First-principles data

Calculations on a sheet of RhTeBr (P21/m) (2 layers) with LDA yield a computed minimum vertical band gap of 0.709 eV.